Calculated properties

Substitutional Na on the Ca site (Na_Ca) (5-fold site) in Al1 Bi1 Ca4 (P4mm) (1 out of 16) was studied in LAK (remark: doubtful: it includes the strain energy of another functional's geometry), where its energy of substitution equals 0.4 eV. Within SevenNet-l3i5 (machine-learned potential), substitutional As on the Ge site (As_Ge) (next to 4 Si) in Ge3 Si2 Sn1 (P3m1) (1 out of 12) is found to have an energy of substitution of 0.3 eV.